Relaxed structures from a DFT study of interstitial H near the interface of Si3N4 on Si(111)

They can include metastable forms and reference structures, such as a clean host or a free molecule. Learned potentials proposed many of the starting structures, and made any amorphous part.

A periodic cell (H26N83Si172, charge +1), relaxed in r2SCAN:
281
Lattice="11.5491 0 0 0 13.3358 0 -0.9832 0.6514 26.3475" pbc="T T T"
Si 1.614 3.391 0.496
Si 7.429 6.511 0.454
Si 11.144 6.689 0.467
Si 3.617 6.93 0.57
Si 11.222 0.313 0.733
Si 5.277 3.604 0.704
Si 1.788 10.188 0.658
Si 5.686 10.213 0.717
Si 3.492 0.19 0.772
Si 9.32 10.242 0.925
Si 9.347 3.388 0.996
Si 7.49 0.186 1.149
Si 1.645 5.694 1.177
Si 11.318 9.005 1.261
Si 7.474 8.859 1.386
Si 5.444 5.766 1.527
Si 3.685 9.105 1.457
Si 1.573 12.4 1.493
Si 5.465 12.411 1.549
Si 3.487 2.387 1.571
Si 7.261 2.481 1.605
Si 9.324 5.669 1.589
Si 11.325 2.414 1.717
Si 9.433 12.423 1.805
Si 1.672 5.7 3.663
Si 11.326 9.023 3.717
Si 7.45 8.99 3.79
Si 3.637 9.062 3.816
Si 3.557 2.398 3.915
Si 7.386 2.427 3.944
Si 9.354 5.721 3.927
Si 5.514 5.756 3.888
Si 1.631 12.404 3.864
Si 5.485 12.418 3.889
Si 11.306 2.388 4.025
Si 9.426 12.398 4.085
Si 1.693 7.914 4.534
Si 3.567 4.63 4.63
Si 11.319 4.637 4.646
Si 9.399 7.958 4.616
Si 3.572 11.28 4.61
Si 7.421 11.256 4.6
Si 1.671 1.264 4.745
Si 5.482 1.295 4.712
Si 7.419 4.635 4.709
Si 5.525 7.963 4.675
Si 11.333 11.217 4.686
Si 9.33 1.313 4.75
Si 1.695 7.918 6.93
Si -0.255 4.615 7.011
Si 3.589 4.611 7.017
Si 9.38 7.949 6.98
Si 5.517 7.964 7.027
Si -0.232 11.279 7.024
Si 3.594 11.285 6.954
Si 7.413 11.286 6.974
Si 1.678 1.28 7.089
Si 5.507 1.296 7.062
Si 9.337 1.293 7.099
Si 7.444 4.627 7.051
Si -0.236 6.832 7.749
Si 1.693 10.154 7.715
Si 9.353 10.182 7.709
Si 1.654 3.52 7.843
Si 3.604 6.818 7.8
Si 7.437 6.851 7.79
Si 5.498 10.193 7.796
Si -0.262 13.521 7.841
Si 3.604 13.475 7.808
Si 5.532 3.523 7.855
Si 9.358 3.511 7.862
Si 7.402 13.498 7.862
Si 1.696 10.187 10.039
Si 9.352 10.184 10.032
Si -0.232 6.811 10.094
Si 7.419 6.837 10.138
Si 3.623 13.468 10.146
Si 1.647 3.525 10.218
Si 5.572 3.52 10.239
Si 9.344 3.492 10.24
Si 3.63 6.79 10.17
Si 5.499 10.197 10.16
Si -0.26 13.562 10.213
Si 7.391 13.498 10.254
Si -0.246 9.071 10.683
Si 3.614 2.371 10.824
Si 3.563 9.031 10.834
Si 7.446 9.072 10.835
Si 9.354 5.75 10.88
Si 1.678 12.397 10.895
Si 9.363 12.379 10.864
Si 1.684 5.758 11.003
Si -0.281 2.456 11.111
Si 5.554 5.73 11.108
Si 5.471 12.368 11.115
Si 7.446 2.361 11.162
Si -0.236 9.071 12.966
Si 3.62 2.375 13.117
Si 3.497 9.05 13.147
Si 9.354 5.846 13.202
Si 7.404 9.105 13.154
Si 9.365 12.374 13.184
Si 1.697 12.486 13.248
Si 1.775 5.798 13.393
Si -0.3 2.595 13.544
Si 7.471 2.328 13.642
Si 5.607 5.74 13.555
Si 5.413 12.339 13.557
Si -0.202 11.268 13.776
Si 9.387 8.109 13.866
Si 1.673 1.413 14.016
Si 5.451 8.09 14.002
Si 7.455 11.26 14.03
Si 3.651 4.495 14.092
Si 1.556 8.049 14.065
Si -0.261 5.056 14.206
Si 3.406 11.128 14.171
Si 9.538 1.091 14.285
Si 5.317 1.232 14.337
Si 7.65 4.676 14.357
H 7.655 11.055 15.498
N 9.781 8.404 15.559
N 5.383 8.667 15.637
N -0.017 11.068 15.639
N 1.952 1.481 15.73
N 3.529 3.893 15.695
H 7.105 2.132 15.791
N -0.553 5.888 15.836
N 1.062 8.396 15.807
H 10.778 10.37 15.81
N 3.008 10.463 15.826
N 9.851 13.603 15.856
N 4.776 1.246 16.069
N 8.113 4.811 16.057
H 9.045 8.772 16.146
H 1.627 0.708 16.308
Si 3.343 2.26 16.313
Si -0.419 7.617 16.328
H 6.086 8.257 16.251
Si 1.411 10.017 16.369
Si 4.324 9.565 16.64
H -0.278 3.157 16.67
Si 9.74 4.992 16.664
Si -0.618 12.452 16.681
N 7.178 2.228 16.804
N 10.298 3.371 16.859
Si 8.744 13.389 17.197
Si 7.12 3.925 17.268
Si 4.034 4.401 17.283
N 7.039 13.007 17.257
Si 5.94 1.153 17.374
N 5.645 4.6 17.501
H 3.255 7.615 17.512
H 8.243 7.771 17.532
H 3.54 12.416 17.571
N 0.711 13.012 17.646
H 2.009 5.437 17.671
N 5.232 10.568 17.678
N 9.666 11.913 17.66
N 3.653 8.508 17.799
N 3.254 2.88 17.895
H 0.532 0.609 18.011
N 2.949 5.54 18.04
N 0.995 10.383 18.017
Si 6.625 11.498 18.034
N 10.849 8.14 18.059
N 9.63 5.767 18.204
Si 9.665 2.707 18.299
N 9.402 1.033 18.438
Si 9.312 7.382 18.455
N 7.865 10.345 18.52
N 3.239 12.149 18.503
N 8.183 3.594 18.647
Si 1.58 11.917 18.703
N 5.134 1.43 19.011
H 10.119 5.313 18.968
Si 0.09 9.323 19.058
Si 9.249 11.209 19.14
H 0.159 3.525 19.184
Si 4.473 11.155 19.188
Si 4.444 8.374 19.309
N -0.583 2.889 19.449
N 6.139 8.105 19.36
H 7.345 1.059 19.536
Si 3.758 2.55 19.456
N 5.906 12.066 19.478
Si 7.351 9.248 19.68
Si 3.083 5.571 19.754
Si 8.704 0.66 19.949
H 1.611 1.786 19.916
N 8.486 7.768 20.007
N 10.354 10.153 20.004
Si 7.796 4.169 20.179
N 3.721 7.118 20.157
Si 5.596 13.584 20.166
N 4.068 4.153 20.272
N 6.609 5.406 20.284
N 4.14 9.812 20.266
N 8.602 12.32 20.309
N 1.195 8.995 20.356
N 1.507 11.962 20.428
N 2.433 1.967 20.488
N 1.53 6.103 20.537
Si 6.825 7.004 20.475
Si 2.212 7.68 20.84
H 9.077 7.88 20.841
N 9.29 4.516 20.937
Si 10.382 3.148 21.028
N 9.176 1.806 21.161
N 6.777 3.23 21.233
Si 5.509 4.404 21.226
N 7.205 9.931 21.213
N 4.378 12.954 21.253
Si 1.367 10.488 21.374
N 6.579 0.646 21.565
Si 2.773 12.518 21.611
Si 7.744 11.546 21.716
N 0.354 3.908 21.794
Si 10.218 10.104 21.791
Si 0.674 5.57 21.914
Si 7.615 1.954 21.977
Si 3.774 9.649 22.041
N 6.526 7.354 22.142
Si 2.066 1.961 22.206
N 2.749 10.941 22.327
N 2.736 8.261 22.38
Si 9.43 5.041 22.525
N -0.834 6.206 22.523
N 0.156 10.441 22.518
Si 6.606 8.973 22.551
N 9.124 11.169 22.601
Si 5.492 13.135 22.569
N 9.614 8.698 22.755
N 2.426 13.676 22.762
N 5.186 4.987 22.866
N 6.534 11.889 23.006
H 2.615 5.487 23.117
N 5.083 9.552 23.07
N 0.592 1.91 23.191
N 3.329 2.694 23.242
N 8.056 5.511 23.318
N 1.695 5.891 23.292
N 9.954 3.607 23.393
Si 6.455 6.111 23.392
Si 0.105 3.519 23.497
N 7.814 1.901 23.671
Si 10.491 7.477 23.653
Si 1.983 7.55 23.783
Si 8.911 9.923 23.796
Si 3.297 1.075 24.025
Si 4.388 3.853 24.001
N 4.963 13.91 24.004
N 0.432 8.214 24.134
N 7.293 9.533 24.083
Si 5.95 10.656 24.078
Si 0.204 9.953 24.181
Si 6.356 1.528 24.562
Si 9.125 2.668 24.586
Si 0.584 1.699 24.9
N 5.603 2.989 24.868
N 10.182 10.175 24.904
Si 8.355 5.706 25.003
H 3.919 7.98 24.971
H 2.045 11.198 24.975
N 9.684 6.879 25.127
N 0.635 3.482 25.165
H 6.285 3.664 25.21
N 6.73 6.452 25.152
N 2.973 7.669 25.175
H 4.951 12.261 25.221
H 3.338 5.552 25.322
N 1.144 10.842 25.268
H 10.14 11.104 25.305
N 2.164 0.988 25.38
N 10.348 1.465 25.35
N 3.866 4.69 25.39
N 5.058 11.257 25.378
N 8.545 4.038 25.592
H 7.666 13.323 25.602
H 8.145 11.286 25.835
N 7.065 0.759 25.862

A periodic cell (H26N83Si172, charge -1), relaxed in r2SCAN:
281
Lattice="11.5491 0 0 0 13.3358 0 -0.9832 0.6514 26.3475" pbc="T T T"
Si 7.434 6.502 0.448
Si 1.616 3.385 0.486
Si 11.142 6.681 0.455
Si 3.616 6.914 0.569
Si 11.236 0.307 0.733
Si 5.28 3.591 0.708
Si 1.795 10.176 0.658
Si 5.694 10.205 0.714
Si 3.501 0.185 0.782
Si 9.325 10.237 0.925
Si 9.345 3.383 1.005
Si 7.508 0.186 1.14
Si 1.64 5.686 1.177
Si 11.319 8.998 1.258
Si 7.48 8.852 1.391
Si 5.447 5.757 1.526
Si 3.692 9.093 1.456
Si 1.582 12.391 1.499
Si 5.48 12.407 1.544
Si 3.485 2.383 1.581
Si 7.262 2.473 1.613
Si 9.326 5.665 1.593
Si 11.328 2.409 1.72
Si 9.443 12.417 1.808
Si 1.664 5.698 3.662
Si 11.323 9.021 3.719
Si 7.449 8.988 3.796
Si 3.637 9.058 3.816
Si 3.552 2.394 3.925
Si 9.351 5.723 3.932
Si 5.51 5.752 3.888
Si 1.631 12.399 3.871
Si 5.49 12.415 3.888
Si 7.383 2.423 3.951
Si 11.304 2.387 4.03
Si 9.427 12.396 4.088
Si 1.689 7.912 4.538
Si 3.557 4.629 4.631
Si 9.398 7.959 4.631
Si 3.574 11.277 4.616
Si 7.422 11.254 4.613
Si 5.481 1.29 4.721
Si 7.415 4.633 4.716
Si 11.314 4.637 4.656
Si 5.523 7.959 4.679
Si 11.331 11.215 4.698
Si 1.664 1.26 4.758
Si 9.328 1.31 4.76
Si 1.686 7.921 6.935
Si 3.57 4.612 7.016
Si 11.285 4.619 7.022
Si 5.51 7.963 7.031
Si 9.375 7.955 6.997
Si -0.238 11.279 7.039
Si 3.589 11.283 6.962
Si 7.41 11.287 6.989
Si 1.667 1.276 7.105
Si 5.505 1.292 7.071
Si 9.332 1.291 7.109
Si 7.432 4.626 7.058
Si 1.686 10.154 7.733
Si 9.348 10.188 7.739
Si -0.241 6.837 7.769
Si 3.594 6.819 7.804
Si 7.43 6.851 7.796
Si 5.494 10.191 7.809
Si 3.6 13.475 7.815
Si 1.641 3.518 7.859
Si 5.509 3.525 7.85
Si 9.349 3.511 7.87
Si -0.274 13.518 7.87
Si 7.4 13.497 7.888
Si -0.24 6.829 10.118
Si 7.409 6.841 10.143
Si 1.685 10.194 10.059
Si 9.347 10.204 10.068
Si 3.616 13.468 10.149
Si 1.618 3.518 10.238
Si 5.538 3.525 10.227
Si 9.327 3.488 10.243
Si 3.612 6.796 10.172
Si 5.493 10.195 10.173
Si -0.274 13.559 10.247
Si 7.391 13.506 10.286
Si -0.255 9.089 10.735
Si 3.589 2.367 10.839
Si 3.552 9.033 10.848
Si 9.345 5.748 10.875
Si 7.443 9.073 10.854
Si 1.679 12.405 10.915
Si 1.674 5.756 11.016
Si 9.355 12.386 10.952
Si -0.311 2.451 11.15
Si 5.534 5.734 11.097
Si 5.465 12.368 11.123
Si 7.407 2.389 11.156
Si -0.264 9.092 13.024
Si 3.578 2.336 13.135
Si 9.346 5.815 13.194
Si 3.475 9.05 13.162
Si 7.398 9.073 13.174
Si 9.367 12.351 13.29
Si 1.665 12.466 13.258
Si 1.768 5.788 13.404
Si 5.576 5.745 13.536
Si 7.458 2.339 13.607
Si -0.381 2.541 13.584
Si 5.401 12.312 13.557
Si 9.378 8.053 13.885
Si -0.189 11.252 13.947
Si 1.617 1.397 14.044
Si 5.431 8.084 14.002
Si 7.437 11.23 14.045
Si 3.645 4.469 14.081
Si 1.539 8.042 14.082
Si -0.266 5.009 14.19
Si 3.395 11.121 14.195
Si 5.298 1.201 14.331
Si 7.601 4.679 14.322
Si 9.446 1.028 14.48
H 7.584 11.023 15.52
H 8.157 0.752 15.57
N 9.708 8.235 15.603
N 5.408 8.65 15.64
N 3.572 3.874 15.691
N 0.229 11.159 15.667
N 1.914 1.515 15.754
H 6.887 2.308 15.791
N -0.56 5.866 15.801
N 1.079 8.382 15.817
N 3.051 10.422 15.835
N 10.243 13.593 15.877
N 8.031 4.865 16.029
H 9.415 9.135 15.975
N 4.73 1.157 16.061
H 6.137 8.247 16.226
Si 3.349 2.237 16.311
Si -0.403 7.598 16.316
Si 1.389 10.055 16.349
H 1.504 0.827 16.385
H -0.396 3.14 16.555
Si 9.674 5.026 16.599
Si 4.348 9.544 16.648
Si -0.452 12.37 16.705
N 6.953 2.373 16.805
N 10.194 3.39 16.765
Si 8.815 13.391 16.962
Si 7.025 4.031 17.278
Si 4.018 4.425 17.282
N 7.037 13.009 17.308
Si 5.923 1.122 17.369
H 3.235 7.612 17.522
H 8.208 7.867 17.541
N 5.591 4.794 17.556
N 9.703 11.906 17.602
H 3.568 12.405 17.627
H 1.93 5.355 17.711
N 5.262 10.533 17.709
N 3.688 8.478 17.807
N 0.737 13.005 17.82
N 3.298 2.877 17.891
N 2.875 5.512 18.044
N 9.582 5.801 18.138
N 10.87 8.137 18.058
N 1.065 10.356 18.056
Si 6.641 11.509 18.053
H 0.402 0.53 18.243
Si 9.588 2.726 18.209
N 9.317 1.062 18.304
Si 9.298 7.426 18.4
N 7.882 10.351 18.521
N 8.135 3.642 18.62
N 3.281 12.12 18.559
Si 1.625 11.885 18.762
H 10.146 5.368 18.86
N 5.113 1.389 19.031
H 0.162 3.47 19.035
Si 0.115 9.319 19.053
Si 9.278 11.227 19.082
Si 4.502 11.104 19.207
N -0.63 2.919 19.338
Si 4.463 8.339 19.313
N 6.158 8.103 19.376
H 7.308 1.063 19.534
Si 3.771 2.529 19.456
N 5.923 12.02 19.532
Si 3.072 5.546 19.748
Si 7.376 9.249 19.674
Si 8.688 0.662 19.835
H 1.718 1.513 19.951
N 8.505 7.765 19.999
N 10.376 10.167 19.991
Si 7.781 4.169 20.168
N 3.728 7.082 20.155
Si 5.593 13.55 20.18
N 4.057 4.131 20.288
N 6.605 5.407 20.312
N 4.148 9.767 20.293
N 8.63 12.334 20.27
N 1.196 8.97 20.388
N 2.453 1.949 20.502
N 1.527 6.09 20.539
Si 6.856 7.004 20.474
N 1.555 11.929 20.488
Si 2.224 7.657 20.839
H 9.114 7.867 20.818
Si 10.38 3.16 20.917
N 9.275 4.509 20.93
N 9.183 1.81 21.076
N 6.77 3.214 21.226
Si 5.505 4.395 21.226
N 7.23 9.932 21.214
N 4.393 12.931 21.299
Si 1.393 10.453 21.403
N 6.6 0.622 21.57
Si 7.76 11.567 21.681
Si 2.804 12.463 21.664
N 0.307 3.899 21.756
Si 10.232 10.119 21.765
Si 7.64 1.938 21.938
Si 0.647 5.557 21.89
N 6.557 7.352 22.146
Si 3.797 9.603 22.059
Si 2.099 1.921 22.213
N 2.758 8.21 22.392
N 2.77 10.887 22.386
Si 9.431 5.017 22.52
N 10.698 6.205 22.506
Si 6.64 8.973 22.548
N 0.162 10.438 22.527
N 9.14 11.186 22.582
Si 5.519 13.124 22.587
N 9.625 8.71 22.748
N 2.443 13.643 22.798
N 5.187 4.984 22.869
N 6.558 11.877 23.017
H 2.579 5.44 23.112
N 5.111 9.523 23.085
N 0.623 1.912 23.187
N 3.355 2.673 23.246
N 8.055 5.486 23.319
N 1.662 5.851 23.288
N 9.963 3.627 23.436
Si 6.463 6.106 23.381
Si 0.105 3.513 23.471
N 7.844 1.895 23.644
Si 10.483 7.475 23.636
Si 1.973 7.514 23.779
Si 8.929 9.943 23.777
Si 3.325 1.062 24.042
Si 4.407 3.843 23.998
N 4.993 13.903 24.027
N 0.43 8.198 24.131
N 7.322 9.532 24.088
Si 5.972 10.643 24.077
Si 0.208 9.94 24.178
Si 6.39 1.534 24.547
Si 9.134 2.666 24.589
Si 0.607 1.707 24.898
N 5.633 2.991 24.861
N 10.19 10.183 24.902
Si 8.357 5.691 24.997
H 3.912 7.925 24.962
H 2.068 11.147 24.979
N 9.683 6.87 25.119
N 0.651 3.481 25.156
H 6.314 3.67 25.199
N 6.734 6.444 25.15
N 2.963 7.63 25.175
H 4.973 12.251 25.22
H 3.333 5.523 25.323
N 1.156 10.818 25.272
H 10.159 11.114 25.299
N 2.182 0.992 25.393
N 10.368 1.462 25.354
N 3.87 4.667 25.393
N 5.076 11.247 25.379
N 8.533 4.028 25.605
H 7.703 13.345 25.599
H 8.147 11.286 25.839
N 7.111 0.788 25.859

A periodic cell (H26N83Si172, charge -1), relaxed in r2SCAN:
281
Lattice="11.5491 0 0 0 13.3358 0 -0.9832 0.6514 26.3475" pbc="T T T"
Si 1.618 3.394 0.49
Si 7.432 6.512 0.452
Si 11.144 6.688 0.464
Si 3.619 6.926 0.57
Si 11.23 0.316 0.729
Si 5.28 3.604 0.702
Si 1.794 10.186 0.661
Si 5.691 10.214 0.714
Si 3.496 0.193 0.773
Si 9.323 10.242 0.923
Si 9.345 3.392 1.004
Si 7.498 0.189 1.143
Si 1.645 5.693 1.18
Si 11.321 9.004 1.257
Si 7.477 8.859 1.386
Si 5.448 5.765 1.528
Si 3.691 9.101 1.458
Si 1.579 12.399 1.493
Si 5.472 12.413 1.547
Si 3.49 2.389 1.573
Si 7.262 2.48 1.606
Si 9.326 5.672 1.595
Si 11.328 2.417 1.717
Si 9.44 12.424 1.8
Si 1.676 5.694 3.664
Si 11.329 9.017 3.714
Si 7.455 8.985 3.788
Si 3.643 9.055 3.815
Si 3.563 2.392 3.915
Si 7.392 2.423 3.942
Si 9.358 5.719 3.931
Si 5.519 5.75 3.888
Si 1.636 12.396 3.862
Si 5.492 12.414 3.887
Si 11.311 2.385 4.025
Si 9.434 12.393 4.079
Si 1.696 7.907 4.534
Si 3.571 4.623 4.633
Si 9.403 7.955 4.622
Si 3.578 11.273 4.611
Si 7.429 11.251 4.6
Si 1.675 1.257 4.743
Si 5.491 1.291 4.71
Si 9.335 1.306 4.748
Si 7.423 4.628 4.715
Si 11.322 4.633 4.654
Si 5.531 7.957 4.676
Si 11.338 11.21 4.686
Si 1.699 7.908 6.928
Si -0.25 4.61 7.019
Si 3.594 4.601 7.018
Si 9.384 7.942 6.985
Si 5.522 7.955 7.026
Si -0.227 11.267 7.024
Si 3.598 11.273 6.954
Si 7.422 11.277 6.973
Si 1.685 1.265 7.085
Si 5.521 1.289 7.056
Si 9.343 1.28 7.094
Si 7.449 4.617 7.056
Si 1.695 10.139 7.72
Si 9.359 10.173 7.719
Si 1.66 3.503 7.84
Si -0.231 6.829 7.762
Si 3.609 6.809 7.8
Si 7.44 6.842 7.793
Si 5.507 10.185 7.794
Si -0.258 13.509 7.843
Si 3.62 13.468 7.795
Si 5.536 3.512 7.862
Si 9.364 3.494 7.863
Si 7.41 13.487 7.869
Si 1.693 10.169 10.041
Si 9.359 10.172 10.043
Si -0.228 6.815 10.108
Si 7.421 6.825 10.14
Si 3.646 13.457 10.124
Si 1.65 3.502 10.21
Si 5.574 3.508 10.249
Si 9.354 3.467 10.236
Si 3.63 6.781 10.167
Si 5.506 10.185 10.154
Si -0.248 13.544 10.213
Si 7.402 13.477 10.264
Si -0.248 9.073 10.741
Si 3.617 2.351 10.828
Si 3.573 9.024 10.826
Si 7.45 9.06 10.842
Si 9.359 5.726 10.861
Si 1.708 12.389 10.86
Si 9.376 12.363 10.885
Si 1.686 5.732 10.987
Si -0.272 2.434 11.123
Si 5.552 5.722 11.111
Si 5.477 12.351 11.124
Si 7.45 2.344 11.166
Si -0.243 9.064 13.036
Si 3.612 2.333 13.124
Si 3.503 9.048 13.131
Si 9.366 5.778 13.174
Si 7.421 9.067 13.161
Si 9.381 12.347 13.206
Si 1.69 12.447 13.189
Si 1.782 5.763 13.358
Si 7.471 2.306 13.644
Si -0.287 2.588 13.558
Si 5.595 5.735 13.559
Si 5.387 12.289 13.571
Si 9.377 8.005 13.87
Si -0.184 11.279 13.872
Si 1.662 1.353 14.016
Si 1.602 8 14.034
Si 5.444 8.097 14.005
Si 7.455 11.236 14.021
Si 3.647 4.463 14.074
Si -0.247 5.069 14.233
Si 3.355 11.098 14.213
Si 9.543 1.077 14.286
Si 5.319 1.192 14.33
Si 7.635 4.66 14.34
H 7.65 11.036 15.491
N 9.579 8.16 15.598
N 5.365 8.708 15.625
N 0.231 11.382 15.58
N 1.953 1.434 15.727
N 3.521 3.869 15.682
N 1.196 8.322 15.728
H 7.09 2.146 15.782
N -0.553 5.902 15.797
N 2.949 10.451 15.832
H 9.192 9.046 15.918
N 9.846 13.615 15.855
N 8.081 4.818 16.035
N 4.775 1.224 16.063
H 6.109 8.365 16.23
Si 3.335 2.231 16.305
Si -0.407 7.883 16.343
Si 1.161 10.038 16.326
H 1.54 0.757 16.374
H -0.419 9.506 16.539
H -0.329 3.161 16.624
Si 9.732 5.039 16.604
Si 4.258 9.585 16.62
Si -0.56 12.451 16.654
N 7.151 2.248 16.795
N 10.252 3.389 16.815
Si 8.766 13.362 17.187
Si 7.098 3.943 17.253
Si 4.013 4.39 17.268
N 7.045 13.006 17.263
Si 5.944 1.147 17.365
N 5.618 4.611 17.505
H 3.195 7.652 17.519
H 8.247 7.839 17.596
H 3.509 12.403 17.571
H 1.992 5.5 17.652
N 5.216 10.569 17.672
N 9.688 11.916 17.651
N 3.664 8.507 17.804
N 0.655 13.081 17.768
N 3.252 2.862 17.886
N 2.929 5.519 18.041
Si 6.614 11.495 18.032
N 0.997 10.405 18.067
N 9.582 5.754 18.17
N -0.652 8.058 18.197
H 0.306 0.564 18.261
Si 9.63 2.725 18.253
N 9.383 1.048 18.422
Si 9.328 7.376 18.459
N 7.865 10.362 18.532
N 3.229 12.169 18.519
N 8.149 3.593 18.641
Si 1.562 11.934 18.719
H 10.238 5.36 18.836
N 5.138 1.431 19.013
H 0.177 3.488 19.11
Si 0.096 9.337 19.087
Si 9.262 11.223 19.128
Si 4.459 11.152 19.172
Si 4.45 8.376 19.301
Si 3.764 2.55 19.445
N -0.604 2.912 19.397
N 6.145 8.118 19.376
H 7.339 1.073 19.548
N 5.896 12.061 19.485
Si 3.077 5.577 19.744
Si 7.374 9.247 19.681
Si 8.705 0.673 19.934
H 1.688 1.603 19.932
N 8.488 7.761 20.033
N 10.35 10.177 20.032
Si 7.786 4.182 20.165
N 3.72 7.12 20.155
Si 5.596 13.582 20.166
N 4.059 4.154 20.273
N 6.6 5.418 20.291
N 4.141 9.812 20.273
N 8.608 12.335 20.309
N 1.197 9.011 20.401
N 2.449 1.973 20.495
N 1.53 6.115 20.541
Si 6.837 7.015 20.477
N 1.523 11.979 20.462
Si 2.217 7.69 20.843
N 9.275 4.521 20.939
H 9.08 7.868 20.864
Si 10.381 3.171 20.968
N 9.185 1.823 21.149
N 6.773 3.24 21.235
Si 5.503 4.411 21.219
N 7.222 9.939 21.221
N 4.384 12.966 21.273
Si 1.373 10.504 21.392
N 6.585 0.655 21.569
Si 2.787 12.509 21.629
Si 7.752 11.559 21.709
N 0.325 3.921 21.778
Si 10.219 10.129 21.797
Si 0.657 5.582 21.899
Si 7.623 1.967 21.965
Si 3.784 9.646 22.039
Si 2.084 1.954 22.206
N 6.532 7.361 22.151
N 2.756 8.247 22.393
N 2.76 10.934 22.356
Si 9.428 5.041 22.524
N 10.702 6.221 22.517
N 0.155 10.464 22.537
Si 6.619 8.982 22.552
N 9.125 11.192 22.617
Si 5.503 13.145 22.573
N 9.618 8.719 22.771
N 2.433 13.674 22.779
N 5.184 4.994 22.867
N 6.541 11.898 23.013
H 2.591 5.476 23.112
N 5.093 9.554 23.073
N 0.608 1.927 23.187
N 3.34 2.697 23.246
N 8.052 5.509 23.322
N 1.674 5.883 23.292
N 9.96 3.641 23.432
Si 6.455 6.118 23.386
Si 0.105 3.533 23.484
Si 10.487 7.488 23.649
N 7.824 1.915 23.665
Si 1.98 7.545 23.779
Si 8.914 9.943 23.804
Si 3.31 1.08 24.03
Si 4.397 3.86 23.997
N 4.975 13.918 24.016
N 0.432 8.217 24.138
N 7.299 9.542 24.094
Si 5.954 10.662 24.074
Si 0.205 9.957 24.184
Si 6.369 1.54 24.556
Si 9.129 2.682 24.59
Si 0.596 1.715 24.895
N 5.613 2.998 24.87
N 10.187 10.189 24.918
Si 8.354 5.707 25.001
H 3.913 7.969 24.968
H 2.059 11.179 24.978
N 9.684 6.88 25.128
N 0.648 3.491 25.162
H 6.297 3.676 25.204
N 6.73 6.455 25.154
N 2.97 7.654 25.177
H 4.949 12.265 25.219
H 3.349 5.558 25.32
N 1.154 10.834 25.275
H 10.154 11.124 25.308
N 2.172 0.999 25.385
N 10.358 1.474 25.351
N 3.869 4.691 25.39
N 5.061 11.262 25.379
N 8.534 4.043 25.604
H 7.678 13.336 25.595
H 8.144 11.289 25.837
N 7.083 0.775 25.859
